First-principles data

Br5 Cl1 Cs2 Li4 (I-42m) by DFT-r2SCAN (remark: without LO-TO splitting) -> top zone-centre optical mode 375 cm⁻¹